We ran DFT-PBE on ZnTeO4 (100) (space group Pnma, orthorhombic) (9.7 Å film) and found that its mean NN distance is 1.907 Å, its slab thickness between the outermost nuclei is 8.378 Å and its shortest interatomic distance is 1.857 Å.
When the (11-20) surface of CdZnSe2 (space group R3m) (12.6 Å film) is calculated with DFT-PBE, the mean NN distance is 2.503 Å, the slab thickness between the outermost nuclei is 11.24 Å and the shortest interatomic distance is 2.421 Å.
When the (001) surface of alpha-cristobalite SiO2 (space group P41212) (7.1 Å film) is calculated with DFT-PBE, the mean NN distance is 1.588 Å, the slab thickness between the outermost nuclei is 6.270 Å and the shortest interatomic distance is 1.523 Å.
We ran PBE+D3(BJ) on a sheet of Ta2NiSe5 (space group Cmcm) (2 layers) and found that its mean NN distance is 2.468 Å, its distance between the outermost atomic planes is 10.78 Å and its mean interlayer distance is 6.380 Å.
When Ga2Al2GeO8 (001) (space group C2/m, monoclinic) (22.9 Å film) is calculated with DFT-PBEsol, the mean NN distance is 1.832 Å, the slab thickness between the outermost nuclei is 22.23 Å and the shortest interatomic distance is 1.743 Å.
We ran DFT-PBE on a (010) thin film of WMoSi4 (about 8 Å thick ({001} on the underlying tetragonal axes), with Al for the outermost Si) and found that its mean NN distance is 2.602 Å, its distance between the outermost atomic planes is 6.622 Å and its minimum distance d_min from a substitution site to any atom in the rest of the slab is 2.634 Å.
We ran DFT-PBEsol on the (001) surface of rock-salt ScBi (space group Fm-3m) (8.9 Å film) and found that its mean NN distance is 2.914 Å, its slab thickness between the outermost nuclei is 6.199 Å and its shortest interatomic distance is 2.854 Å.
We ran DFT (LDA) on TaNbC2 (110) (space group P4/mmm, tetragonal) (6.6 Å film) and found that its mean NN distance is 2.133 Å, its slab thickness between the outermost nuclei is 4.569 Å and its shortest interatomic distance is 2.056 Å.
When the (0001) surface of Fe3Ni2 (space group R-3m) (8.1 Å film) is calculated with DFT-PBEsol, the mean NN distance is 2.310 Å, the slab thickness between the outermost nuclei is 7.000 Å and the shortest interatomic distance is 2.283 Å.
We ran DFT-PBEsol on a (001) thin film of CoAl5 (about 13 Å thick ({111} on the underlying cubic axes), with Ga for the outermost Al) and found that its mean NN distance is 2.539 Å, its distance between the outermost atomic planes is 11.66 Å and its minimum distance d_min from a substitution site to any atom in the rest of the slab is 2.838 Å.
When inverse Heusler Fe2NiSi (110) (3.9 Å film) is calculated with DFT-PBEsol, the mean NN distance is 2.364 Å, the slab thickness between the outermost nuclei is 2.186 Å and the shortest interatomic distance is 2.361 Å.
When NbS2 (001) (space group P4_2/mnm, tetragonal) (9.9 Å film) is calculated with DFT-PBEsol, the mean NN distance is 2.361 Å, the slab thickness between the outermost nuclei is 8.720 Å and the shortest interatomic distance is 2.286 Å.